First-principles data

Ge3Si7 in Imm2, (001) in-plane biaxial strain of +1.6% by GFN1-xTB (tight binding) (remark: doubtful: the gap is so narrow that the bands may be inverted) → m_h* (harmonic average over directions) 0.257 m0
SrCaZr2O6 in I-42m, +2% [001] uniaxial strain by DFT-LDA → theoretical lowest direct bandgap 3.620 eV
Sc2In2GaN5 in Cm by GGA-PBEsol → m_h* (harmonic average over directions) 0.470 m0
iron monoantimonide (FeSb) in P63/mmc, AFM, alternating (0001) planes by WC → average DOS within approximately ±0.4 eV of the Fermi level 1.282 states/eV per atom, maximum spin magnetic moment on a single atom 0.000 μ_B